DFT results

Q: What does rev-vdW-DF2 give for an ordered monolayer of the carboxylic acid C13H23F3O2 (R-COOH → RCOO* + H*, R = 12,12,12-trifluorododecyl, H* on a surface anion) on bare Cu2O(111) (2.15 molecules per nm², 2 per cell) (remark: this kind of calculation missed its lab check; such tilts were far too large; a non-stoichiometric surface may be more stable; protons moved, so the layer isn't quite the equation's product; includes a rearrangement of the surface)?
A: The mean tilt of the tails from the surface normal is 67.5 degrees.

Task: estimate the rev-vdW-DF2 result for an ordered monolayer of the phosphonic acid C12H11O3P (R-PO(OH)2 → RPO3H* + ½ H2, R = biphenyl-4-yl) on clean Cu(100) single-crystal surface (2-molecule cell, 5.26 molecules/nm²) (remark: this kind of calculation missed its lab check; such tilts were far too large; a proton has passed between the heads, so the equation gives their average form).
Answer: mean tilt of the tails from the surface normal 2.5 degrees

Q: What does rev-vdW-DF2 give for an ordered monolayer of the silanetriol C11H24O3Si (O-H* + R-Si(OH)3 → O-Si(OH)2R* + H2O, R = undec-10-enyl) on α-quartz SiO2(0001) with 9.7 geminal silanols per nm² (3.25 molecules per nm², 2 per cell) (remark: this kind of calculation missed its lab check; such tilts were far too large; the silanes aren't cross-linked; includes a rearrangement of the surface)?
A: The mean tilt of the tails from the surface normal is 54 degrees.

Task: estimate the rev-vdW-DF2 result for an ordered monolayer of the amine C6H7N (R-NH2 → RNH2*, R = phenyl) on bare monoclinic HfO2(001) (3.79 molecules per nm², 2 per cell) (remark: this kind of calculation missed its lab check; such tilts were far too large).
Answer: mean tilt of the tails from the surface normal 35 degrees

Q: What does rev-vdW-DF2 give for an ordered monolayer of the amine C8H19N (R-NH2 → RNH2*, R = octyl) on pristine m-WO3(001) (2-molecule cell, 3.69 molecules/nm²) (remark: this kind of calculation missed its lab check; such tilts were far too large)?
A: The mean tilt of the tails from the surface normal is 49 degrees.

Task: estimate the rev-vdW-DF2 result for an ordered monolayer of the alcohol C4H10O (R-OH → RO* + H*, R = butyl, H* on a surface anion) on bare anatase TiO2(101) slab (2-molecule cell, 3.45 molecules/nm²) (remark: this kind of calculation missed its lab check; such tilts were far too large; protons moved, so the layer isn't quite the equation's product).
Answer: mean tilt of the tails from the surface normal 64 degrees

Task: estimate the rev-vdW-DF2 result for an ordered monolayer of the phosphonic acid C11H25O4P (R-PO(OH)2 → RPO3H* + ½ H2, R = 11-hydroxyundecyl) on clean W(110) single-crystal surface (2-molecule cell, 4.04 molecules/nm²) (remark: this kind of calculation missed its lab check; such tilts were far too large).
Answer: mean tilt of the tails from the surface normal 42.5 degrees

Task: estimate the rev-vdW-DF2 result for an ordered monolayer of the thiol C18H38S (R-SH → RS* + H*, R = octadecyl, H* on a surface anion) on bare (10-10) surface of GaN (2-molecule cell, 2.43 molecules/nm²) (remark: this kind of calculation missed its lab check; such tilts were far too large).
Answer: mean tilt of the tails from the surface normal 65 degrees

Task: estimate the rev-vdW-DF2 result for an ordered monolayer of the carboxylic acid C7H6O2 (R-COOH → RCOO* + H*, R = phenyl, H* on a surface anion) on adsorbate-free α-Al2O3(0001) (2-molecule cell, 3.41 molecules/nm²) (remark: this kind of calculation missed its lab check; such tilts were far too large).
Answer: mean tilt of the tails from the surface normal 27.5 degrees

Task: estimate the rev-vdW-DF2 result for an ordered monolayer of the phosphonic acid C12H27O3P (R-PO(OH)2 → RPO3H* + ½ H2, R = dodecyl) on bare Mo(110) (4.09 molecules per nm², 2 per cell) (remark: this kind of calculation missed its lab check; such tilts were far too large).
Answer: mean tilt of the tails from the surface normal 43 degrees

Q: What does rev-vdW-DF2 give for an ordered monolayer of the thiol C12H26S (R-SH → RS* + ½ H2, R = dodecyl) on bare Au(111) (5.49 molecules per nm², 2 per cell) (remark: this kind of calculation missed its lab check; without the metal adatoms that real thiolates bind; such tilts were far too large; without the herringbone reconstruction)?
A: The mean tilt of the tails from the surface normal is 25 degrees.

Q: What does rev-vdW-DF2 give for an ordered monolayer of the alkyne C8H6 (Si-H* + R-C≡CH → Si-CH=CHR*, R = phenyl) on Si(100)-(2×1), with one H on each dimer atom (3.38 molecules per nm², 2 per cell) (remark: this kind of calculation missed its lab check; such tilts were far too large)?
A: The mean tilt of the tails from the surface normal is 27 degrees.

Task: estimate the rev-vdW-DF2 result for an ordered monolayer of the carboxylic acid C9H18O2 (R-COOH → RCOO* + ½ H2, R = octyl) on bare (100) surface of TiN (2-molecule cell, 4.48 molecules/nm²) (remark: this kind of calculation missed its lab check; such tilts were far too large).
Answer: mean tilt of the tails from the surface normal 37 degrees